First-principles data

Within ωB97M-V//ωB97X-D3(BJ), the gas-phase dissociative electron attachment e⁻ + ZnH(NEt2) → Zn(NEt2)⁻ + H (remark: not checked against measurements) is found to have a thermodynamic threshold (T = 0 K) of 2.21 eV. Within harmonic transition-state theory on r²SCAN+rVV10//rev-vdW-DF2, the reaction Al(EtCp)Cl2* → AlCl2* + (EtCp)* on Al/Ir-terminated IrAl(110) (remark: the same calculation in rev-vdW-DF2 missed its lab check on barriers) is found to have a log10 k$_f$(200 °C) in s⁻¹ of 5.9, a log10 k$_f$(300 °C) in s⁻¹ of 7.3, a log10 k$_f$(400 °C) in s⁻¹ of 8.3, a log10 of the reverse rate coefficient in s⁻¹ per surface site at 300 °C, for unit coverages of the reacting species of 7.8 and a log10 of the reactive sticking coefficient at 300 °C of 0.0. Within DFT-LDA, wurtzite GaN with 8.33% Y on the cation sublattice ((0001) film at +2% biaxial strain, one quasi-random Ga44Y4N48 cell, uniform polarization reversal through the layered hexagonal structure) (remark: not checked against measurements) is found to have a ferroelectric switching energy barrier of 411.0 meV per formula unit and an energy difference between the reversed and initial states at fixed dopant positions of 0.3 meV per formula unit. gaseous YCl3(PH3) (name: trichloro(phosphine)yttrium) was studied in r²SCAN-D4//ωB97X-D3(BJ) (remark: not checked against measurements), where its IE_v equals 10.13 eV, its adiabatic ionisation energy equals 9.40 eV, its vertical electron affinity EA_v equals 0.42 eV, its EA (adiabatic) equals 1.07 eV and its vertical photodetachment energy of the anion equals 1.48 eV. an intermediate of the gas-phase ligand exchange Mo(CH2CHCH2)Cp(CO)2 + Al(CH3)3 → Mo(CH2CHCH2)(CH3)(CO)2 + Al(CH3)2Cp (singlet, with both the old and the new bonds) was studied in PW6B95-D3(BJ)//ωB97X-D3(BJ) (remark: not checked against measurements), where its enthalpy relative to the separated reactants at 298 K equals 76.4 kJ/mol. a neutral Sc atom interacting with a neutral Sr atom in vacuum (lowest electronic state found, spin-unrestricted) was studied in scalar-relativistic LDA (remark: unlike r2SCAN's), where its twice the total spin projection (2S_z) at 0.7 Å equals 1, its twice the total spin projection (2S_z) at 0.8 Å equals 1, its twice the total spin projection (2S_z) at 2.6 Å equals 3, its twice the total spin projection (2S_z) at 2.8 Å equals 3 and its twice the total spin projection (2S_z) at 3 Å equals 3. Within r²SCAN+rVV10, polar orthorhombic HfO$_2$ whose cation sites are 3.12% Y and 3.12% Gd, with 1.56% of the O sites vacant to compensate (stress-free, one quasi-random Hf30YGdO63 cell, uniform polarization reversal with the polar and spacer layers swapping roles) (remark: another path to the same state is lower; 4f levels left out) is found to have a volume per cation site (TS) of 35.54 Å³ and a calculated band gap (at the transition state) of 3.97 eV. Within transition-state theory on rev-vdW-DF2//r²SCAN+rVV10, tris(dimethylamino)(methyl)silane adsorbed on bare W(110) (1.13 nm² cell) (remark: this method missed its lab check on desorption) is found to have an E$_a$(molecular desorption, 250 °C) in the Arrhenius rate law of 1.53 eV, a decadic logarithm of the molecular desorption rate constant in s⁻¹ at 150 °C of 3.6, a decadic logarithm of the molecular desorption rate constant in s⁻¹ at 250 °C of 7.1, a decadic logarithm of the molecular desorption rate constant in s⁻¹ at 350 °C of 9.4 and a decadic logarithm of the molecular desorption rate constant in s⁻¹ at 450 °C of 11.1. Within r²SCAN + harmonic transition-state theory, silicon dangling bond with two N neighbors and one O neighbor, near the interface between Si(001) and Si$_4$O$_5$N$_2$ (1.9 Å into the amorphous Si4O5N2 from interface 1, total charge 0, reaction: Si-H + NH3 → Si-NH2 + H2) (remark: one path at one site in one model; a route with other bond changes is lower; an end point may not be fully relaxed; more than one step, with one saddle converged; only H's modes are counted; no tunnelling; not checked against measurements) is found to have a k$_H$/k$_D$ for the reverse reaction at 125 °C of 1.5 and a k$_H$/k$_D$ for the reverse reaction at 400 °C of 1.8. Within r²SCAN+rVV10, polar orthorhombic (Pca21) HfO2 with Sr on 3.12% of the cation sites and compensating vacancies on 1.56% of the O sites ((111) film at -3% biaxial strain, one quasi-random Hf31SrO63 cell) (remark: not checked against measurements) is found to have a ⟨ε^S⟩, static relative permittivity of 20.1, a through-thickness static dielectric constant at fixed strain of 22.2, a tr(ε$_∞$)/3 of 4.71, a static dielectric constant along the long a axis at fixed strain of 17.7, an ε$_b$ at fixed strain (static) of 20.3 and an ε$_{33}$^S (static, polar axis c) of 22.2. Within rev-vdW-DF2 on r²SCAN+rVV10 geometries, one H2 molecule in amorphous HfSiO$_4$ network (at one cell's lowest site, centred 2.69 Å from the nearest atom of the undisturbed glass, closest contact H to O 2.36 Å) (remark: not checked against measurements; a learned potential made the glass) is found to have an energy of solution from the gas phase (negative if energetically favourable) of -0.08 eV. Methanesulfonic acid adsorbed on amorphous Al$_2$O$_3$ with 7.2×10¹⁴ OH/cm² (1.11 nm² cell, gas at 10 Pa) was studied in transition-state theory on optB88-vdW//r²SCAN+rVV10 (remark: not checked against measurements; one patch of a glass that a learned potential made; the slab has a lower form), where its log10 of the equilibrium site occupancy (fraction of sites) by the intact molecule at 250 °C, neglecting reactions equals -0.8. Within RPBE ΔSCF on r²SCAN+rVV10 geometries, a surface Al atom (bonded to 6 Ru and 2 Al, and to N and Ta of the adsorbate; 0.2 Å above the adsorbate-free surface's top heavy atom) beside reacted Ta(NMe2)5 (split into C8H24N4Ta (on Al and Ru), C2H5N (on Al and Ru) and H (on Ru)) on bare RuAl(110) (coverage 1.00 per nm²) (remark: its lab check passed, but had no case like this; its calibration, in a metal, may not carry over; other products may be lower) is found to have a BE(Al 2p3/2) relative to the Fermi edge with single-line experimental calibration of 72.60 eV. Within r2SCAN meta-GGA, a Si dangling bond (backed by two Si and one O) with B in place of the Si near the interface of HfO2/SiO2 on Si(001) (0.6 Å into the Si from interface 1, the upper (001) face of Si against SiO2) (remark: one site in one model; one charge is only metastable; its depth differs with its charge; the same calculation in HSE06 missed its lab check) is found to have a (+1/0) charge transition level above the Si VBM of -1.85 eV. Within r²SCAN+rVV10, a 5-layer stack of BN in Ab Ba Ab Ba Ab stacking (sites lettered from the bottom, anions in capitals) is found to have a lattice const. (fixed to the 1L value) of 2.498 angstrom. S$_\text{i}$ migration in nickel monosilicide (NiSi) (space group Pnma) (at rest S takes a site of Ni and pushes that atom out, in the slowest direction, along [100]) was studied in r²SCAN+rVV10 + harmonic transition-state theory on rescaled r²SCAN geometries and vibrations (remark: not checked against measurements; the small cell strains the saddle, raising its energy; the barrier within one plane is at rougher settings; one saddle of the network is mostly a move of host atoms, with an assumed prefactor; an unconverged hop may be higher; a lower path may have been missed; most of the impurity would be trapped at vacancies, so a measured diffusivity would be lower), where its common logarithm of the diffusion constant in m² s⁻¹ at 100 °C equals -28.0, its common logarithm of the diffusion constant in m² s⁻¹ at 400 °C equals -18.5, its common logarithm of the diffusion constant in m² s⁻¹ at 800 °C equals -14.1, its Arrhenius activation energy E$_a$ of diffusion at 400 °C equals 1.56 eV and its common logarithm of the diffusion frequency factor D₀ in m²/s at 400 °C equals -6.8. SiCl$_2$I_ads → SiCl$_2$_ads + I_ads on silicon-terminated TaSi$_2$(10$\bar{1}$2) was studied in harmonic transition-state theory on r²SCAN+rVV10//rev-vdW-DF2 (remark: the same calculation in rev-vdW-DF2 missed its lab check on barriers; the surface itself rearranges), where its log10 of the reverse rate coefficient in s⁻¹ per surface site at 300 °C, for unit coverages of the reacting species equals 8.1. A Si atom (bonded to 1 H at 1.63 Å, 1 O at 1.64 Å and 2 Si at 2.35 Å; bonded to the added H; 2.8 Å into the Si from the interface) at a regular Si-Si bond with added H (charge +1; 1.9 Å into the Si from the interface) in a stack of atomistic model 2 of SiO$_2$ on the (001) surface of silicon was studied in r²SCAN ΔSCF on HSE06 geometries (remark: atoms' shifts narrowly missed their lab check; one small model of the interface; the frozen core made Si's shifts 12% too large in test molecules), where its Si 2p binding energy minus its mean over interior atoms of the silicon without the defect equals 2.15 eV. Within transition-state theory on r²SCAN+rVV10 (no better than guessing on published processes), the initial uptake of MoCl5 after the inhibitor pyridine (100 Pa; a layer with a one-molecule gap in each cell wherever it stays) on bare Mo(110) versus β-Si$_3$N$_4$(0001) with 6.0 OH and 6.0 NH per nm² (precursor at 10 Pa) (remark: this method missed its lab check on sticking probabilities; first steps on ideal surfaces, not a film's selectivity; the limits are for a further step that takes 1 s or no time; the slab has a lower form; this approach missed its lab check on selectivity; uptake on Mo(110) may be too high; uptake on hydroxylated Si3N4 may be too high) is found to have a lower limit of log10(uptake rate on Mo(110) / uptake rate on hydroxylated Si$_3$N$_4$) at 250 °C of 0.0 and a log₁₀ of uptake rate on Mo(110) over hydroxylated Si$_3$N$_4$ (upper limit, 250 °C) of 4.8. the gas-phase reaction [Al(OH)3]2 → 2 Al(OH)3 was studied in a collision-limit estimate on r²SCAN-D4//PBE0-D3(BJ) (remark: not checked against measurements), where its log10 of an upper bound on the high-pressure rate constant in s⁻¹ at 200 °C equals -8.9, its log10 of an upper bound on the high-pressure rate constant in s⁻¹ at 300 °C equals -4.2 and its log10 of an upper bound on the high-pressure rate constant in s⁻¹ at 400 °C equals -0.9. Within r²SCAN+rVV10, polar o-Hf$_{0.5}$Zr$_{0.5}$O$_2$ with 3.12% of the cations replaced by Ba and 1.56% of the O sites left vacant as compensation ((001) film at -3% biaxial strain, one quasi-random Zr16Hf15BaO63 cell) is found to have a volume/cation of 32.49 Å³, a ⟨δ$_{polar}$⟩ of the anions from fluorite sites of 0.315 angstrom and an in-plane film stress, averaged over the two in-plane directions (tensile > 0) of -14.4 GPa. A C atom (in C4H4S; bonded to H and C, and to 2 Rh of the surface) of reacted thiophene (rearranged) on clean (111) surface of rhodium (coverage 1.01 per nm²) was studied in PBEsol ΔSCF on r²SCAN+rVV10 geometries (remark: not checked against measurements; other products may be lower), where its core-level C 1s binding-energy shift (relative to C bonded to H, C and S in gaseous thiophene, after adding the adsorbate-free surface's work function) equals -1.82 eV. Within rev-vdW-DF2, solid Ti(C13H28N3)(C5H5)2 (C13H28N3 has SMILES CC(C)N=C([N-]C(C)C)N(C(C)C)C(C)C) (molecular crystal, space group P21/c, 4 formula units per primitive cell) is found to have an average length of the Ti–N bonds of 2.179 angstrom, an average length of the Ti–C bonds of 2.397 angstrom, a nearest C–H distance between neighboring molecules of 2.65 angstrom, a shortest intermolecular H···H distance of 2.14 angstrom and a shortest intermolecular C···C distance of 3.56 angstrom. Within r²SCAN+rVV10, the ligand transfer F* + Al(CH3)3 → CH3* + AlF(CH3)2, which hands CH3 to a top Zn atom (originally bonded to 4 F and 1 O) on fluorinated wurtzite ZnO(10-10), with 11.9 F per nm² (1.34 nm² cell) (remark: the saddle may be that of another motion; the surface is metastable, as it has a lower form) is found to have an interatomic C-Zn distance in the activated complex (bond made by the reaction) of 1.99 angstrom, an interatomic Al-F distance in the activated complex (bond made by the reaction) of 1.76 angstrom, an Al-C separation at the saddle point (bond broken in the reaction) of 2.32 angstrom, a F-Zn separation at the saddle point (bond broken in the reaction) of 2.61 angstrom and a lower bound on the magnitude of the transition-state imaginary frequency of 27 cm⁻¹.